Task: estimate the PBEsol result for the (11-20) surface of MnSb2O6 (P-31m) (5.2 Å film) (remark: doubtful).
Answer: workfunction 5.80 eV